Computed values

Formula & Space group & Case & Method & Computed band-gap energy [eV] & experiment \\
\hline
NaLi$_2$B$_3$C$_3$ & Pnma & - & HSE06 & 1.8 & - \\
Ta$_{12}$B$_2$N$_5$ & Cm & - & r2SCAN & 0.0 & - \\
Sr-Sn compound Sr$_3$Sn & P6$_3$/m & - & r2SCAN & 0.0 & - \\
scandium gallium nitride ScGa$_4$N$_5$ & Pmn2$_1$ & spin-unpolarized & r2SCAN & 1.6 & - \\
GaAlS3 & Pnma & - & HSE06 & 3.8 & - \\
rhombohedral gallium fluoride & - & - & HSE06 & 7.8 & band gap = 9.8 eV \\
HgW6O18 & Pmc21 & - & HSE06 & 0.7 & - \\
MnVSiO4 & Pnma & - & r²SCAN+U & 1.5 & - \\
SrCu2F6 & C2/m & - & r2SCAN & 1.6 & - \\
PdSiS$_3$ & Pbam & - & QSGW & 3.0 & - \\
TiFeCoSi & F-43m & - & r2SCAN & 0.0 & - \\
MoSi$_2$N$_4$ & R3m & - & HSE06 & 2.3 & MoSi2N4 (P-6m2): band gap = 1.94 eV (film, 2D layer grown by CVD) \\
Cu$_2$Ge$_2$Te$_3$ & P3$_1$ & - & r²SCAN+rVV10 & 0.0 & - \\
Rb$_3$K$_{11}$(Se$_3$)(PO$_4$)$_4$ & P1 & - & HSE06 & 2.1 & - \\
Ge$_2$TeS$_6$ & P2$_1$ & - & r²SCAN+rVV10 & 0.1 & - \\
manganese monosilicide (MnSi) & Pm$\bar{3}$m & spin-unpolarized & r2SCAN & 0.0 & MnSi (P213): band gap = 0 eV (a metal, no gap) \\